First-principles data

an extra Cu atom in amorphous Ta2O5, Fermi level at mid-gap; DD-PBE0 on r2SCAN geometries (remark: not checked against measurements; a learned potential made the glass); energetically favored charge state 2 e
ruthenium interstitial in amorphous GeSe2, defect charge +2, energetically preferred site of each cell, arithmetic mean over cells; r2SCAN meta-GGA (remark: this method missed its lab check; a learned potential made the glass; the guest binds to a flaw of the glass in some cells); shortest Ru–X distance (X = any atom) 2.35 Å
monoclinic HfO2 in P21/c, interstitial W, charge -3, spin 1/2, about C1 symmetry, nucleus: O with 4 Hf at 2.11 to 2.26 Å, 3.64 Å from the atom with the most spin; r2SCAN on HSE06 geometries (remark: this charge is never the stable one; in a test radical the isotropic part was over 25% off the all-electron value); ¹⁷O Fermi contact term -12.3 MHz; b(¹⁷O) in A∥ = a + 2b -2.87 MHz
Si in Fd-3m, #227, periodically ordered alloy containing 1 Bi_Si per 16 Si lattice sites, neutral Si15Bi supercell, space group F-43m, (111)[11-2] shear, all other stress components relaxed; r2SCAN meta-GGA; stored elastic energy under 42% shear deformation 291.0 meV per atom; stored elastic energy under 44% shear deformation 312.1 meV per atom; stored elastic energy under 45.5% shear deformation 328.4 meV per atom; stored elastic energy under 46.4% shear deformation 337.6 meV per atom; stored elastic energy under 47.2% shear deformation 346.6 meV per atom; stored elastic energy under 49% shear deformation 363.8 meV per atom
isolated neutral Fe–Y atom pair, lowest electronic state found, relative to the separated-atom limit; scalar-relativistic MP2 (remark: not checked against measurements; less sure, as one determinant describes the pair poorly); interaction potential at an internuclear distance of 2 Å 1.252 eV
tetragonal (P42/nmc) ZrO2 with Ge on 12.5% of the cation sites, with the dopants filling adjacent cation planes in turn, normal to the polar phase's b axis, stress-free, Zr28Ge4O64 cell; r2SCAN+rVV10 (remark: not checked against measurements); ε∞ (mean) 5.01
TiN(111), with a full layer of O in the places of the next N, and H on one O in three, surface Ti atom (bonded to 6 N; 3.6 Å below the surface's top heavy atom; one of 12 alike); r2SCAN ΔSCF on r2SCAN+rVV10 geometries (remark: its lab check passed, but had no case like this; an idealized termination); ΔBE(Ti 2p3/2) vs. the substrate peak -0.12 eV; initial-state part of BE(Ti 2p3/2) − BE(substrate Ti 2p3/2) -0.13 eV; final-state component of the Ti 2p3/2 CLS (referenced to the substrate line) 0.01 eV
model SiOCH: methylated a-SiO2, 2.8 Si-CH3 nm⁻², 1.4 OH nm⁻², AlCl3 adsorbed on a full inhibitor layer of (dimethylamino)trimethylsilane (bound by SiMe3(NMe2) + H* → SiC3H9* + C2H7N; 0.7 per nm²), surface cell area 1.45 nm², p = 10 Pa; transition-state theory on rev-vdW-DF2//r2SCAN+rVV10 (remark: not checked against measurements; one patch of a glass that a learned potential made; the slab may have a lower form; with estimated vibrations); lg θeq for molecular adsorption at 250 °C, with no reactions considered -4.3
the gas-phase ion-pair formation e⁻ + n-Si4H10 → SiH3SiH2SiH2⁺ + SiH3⁻ + e⁻, parent molecule: tetrasilane; B2GP-PLYP-D3(BJ)//ωB97X-D3(BJ) (remark: not checked against measurements); thermodynamic threshold (T = 0 K) 8.73 eV
electron-impact ion-pair formation from gas-phase H3PO3 giving PO(OH)2⁺ and H⁻, parent molecule: phosphonic acid; r2SCAN-D4//ωB97X-D3(BJ) (remark: not checked against measurements); thermodynamic threshold (T = 0 K) 11.20 eV
CH3NCH on the Ni/Si-terminated NiSi(010) surface (b < a < c setting); rev-vdW-DF2 (remark: this method missed its lab check); formation energy w.r.t. CH4(g) + NH3(g) + H2(g) 1.35 eV
bare tetragonal SrTiO3(001), SrO-ended, etch step SF4(g) → F (on 2 Sr) + F (on 3 Sr and 1 Ti) + SF2 (on 2 O and 2 Sr) (SF4 breaking its S-F bond), 1.21 nm² cell; r2SCAN+rVV10 (remark: not checked against measurements; the path starts from an adduct; the saddle covers only a later part of the step; the saddle covers only part of the step); reverse reaction barrier 2.00 eV
Σ83 (735)[11-2] symmetric tilt grain boundary in bcc W; DFT (PBEsol) (remark: not checked against measurements); work of separation per unit area 5.21 J/m2
clean Pt(111) surface, one impact of a neutral 6.8 eV Xe atom, projectile launched 30° from the normal, aimed to miss one top-layer platinum atom by 1.11 Å and another by 1.77 Å, 0 K substrate; r2SCAN molecular dynamics (remark: not checked against measurements; one trajectory, not a mean); number of broken bonds remaining in the slab 0.00
gaseous TeO2F2, name: difluorodioxotellurium; ωB97M-V//ωB97X-D3(BJ); energy change on structural relaxation of the cation after vertical ionization -0.60 eV; anion relaxation energy (E_relaxed − E_neutral geometry) -1.24 eV
amorphous Ga-Zn oxide (Ga:Zn = 5:1), O atom (bonded to 3 Ga; 3.29 Å from the defect) at an O vacancy (charge 0; the missing O was bonded to 3 Ga; nearest metals Ga at 1.6 Å, Ga at 1.6 Å, Ga at 2.3 Å, Ga at 3.3 Å and Ga at 3.7 Å); HSE06 on r2SCAN geometries (remark: such values missed their lab check; a learned potential made the glass); oxygen-17 quadrupolar coupling C_Q 6.54 MHz
amorphous oxide with a metal composition of In:Ga:Zn = 4:2:3, O atom (bonded to 2 In and 2 Zn; 2.95 Å from the defect) at an O vacancy holding one H (charge +1; as H on metal; the missing O was bonded to 2 In and 2 Ga; nearest metals Ga at 1.8 Å, Ga at 2.1 Å, In at 2.5 Å, In at 2.5 Å and Zn at 3.2 Å); LAK on r2SCAN geometries (remark: such values missed their lab check; a learned potential made the glass); oxygen-17 quadrupolar coupling C_Q -2.02 MHz
Mg-Si co-doped wurtzite Al0.75Sc0.25N with 4.17% Mg and 4.17% Si on the cation sites, cell and ions relaxed to zero stress, one Al32Sc12Si2Mg2N48 SQS cell, single ferroelectric domain; r2SCAN meta-GGA (remark: not checked against measurements); stiffness matrix element C11 325 GPa; stiffness matrix element C12 144 GPa; stiffness matrix element C13 125 GPa; stiffness matrix element C33 246 GPa; stiffness matrix element C44 104 GPa
bare Co(0001), reaction Ru(EtCp)2 → C14H17Ru* + H* (by C-H scission; Ru(EtCp)2 = bis(ethylcyclopentadienyl)ruthenium) at a full inhibitor layer of acetylacetone (enol) (bound by Hacac → C5H7O2* + ½ H2; 2.7 per nm²), 1.47 nm² cell; r2SCAN+rVV10 (remark: the inhibitors move aside, over an unknown barrier); dTS(C–H), reacting atoms 1.75 Å; dTS(H–Co), reacting atoms 1.57 Å; dTS(C–Co), reacting atoms 2.27 Å
alpha-Ga2O3, Ga-site P (PGa), direction-averaged, defect charge +2, carrier-phonon scattering not included; PBEsol (partly with r2SCAN force constants) + T-matrix and Boltzmann transport (remark: the same calculation in r2SCAN missed its lab check on dopants that give free carriers; the defect's scattering is probably a little low); lattice contribution to the thermal conductivity at 300 K with 1 × 10¹⁷ defects per cm³ 15.3 W/mK; lattice component of the thermal conductivity at 300 K with 1 × 10¹⁸ defects per cm³ 15.2 W/mK; phonon thermal conductivity at 300 K and a defect density of 1 × 10¹⁹ cm⁻³ 15.1 W/mK; lattice thermal conductivity at 300 K for a defect concentration of 1 × 10²⁰ cm⁻³ 14.0 W/mK; lattice part of the thermal conductivity at 300 K with 1 × 10²¹ defects per cm³ 9.83 W/mK
added oxygen atom in amorphous Ir45Ta55, averaged over the simulated samples; r2SCAN meta-GGA (remark: not checked against measurements; a site's energy may be too low, if the glass itself settled; a learned potential made the glass); zero-point correction to the solution energy at the most stable site (from triplet O2 gas) 0.04 eV; zero-point correction to the activation energy of diffusion -0.02 eV
initially clean a-Al2O3 after O → 2 F exchange at 0.9 O sites per nm², periodic surface cell, 1.11 nm² in area; r2SCAN+rVV10 (remark: a rebuilt layer, which a real surface needn't reach; one patch of a glass that a learned potential made; the slab may be too thin); energy of the highest occupied electronic state in the slab's upper half, with the vacuum level at zero -7.07 eV; local LUMO energy in the slab's upper half (vacuum level as zero) -2.68 eV
orthorhombic antipolar ZrO2 (space group No. 61, Pbca) containing gallium on 12.5% and niobium on 12.5% of its cation sites, fully relaxed Zr24Ga4Nb4O64 supercell, one special quasi-random structure; DFT-LDA (remark: not checked against measurements); total energy relative to monoclinic 52.8 meV per formula unit
β-Si3N4, Si-site Pd (PdSi), lowest-energy configuration for each charge state; HSE06 hybrid DFT (remark: the supercell may bias an open shell's anisotropy; not checked against measurements); change in charged-state formation energy at EF = VBM, q = -2, hydrostatic ΔV/V = -1.5% 326 meV; change in charged-state formation energy at EF = VBM, q = -2, hydrostatic ΔV/V = +1.5% -326 meV; change in defect formation energy at -2% biaxial strain in the (001) plane for charge state -2, with the Fermi level at the VBM 444 meV; change in defect formation energy at +2% biaxial strain in the (001) plane for charge state -2, with the Fermi level at the VBM -546 meV; strain-induced shift in formation energy for the lowest-energy defect orientation, uniaxial stress along [100], -1% strain, q = -2, EF = E_VBM 0 meV; strain-induced shift in formation energy for the lowest-energy defect orientation, uniaxial stress along [100], +1% strain, q = -2, EF = E_VBM -117 meV